## AsLaRh in I4_1md, (1 1 2) surface
PBE results
E_surf: 0.89 J/m^2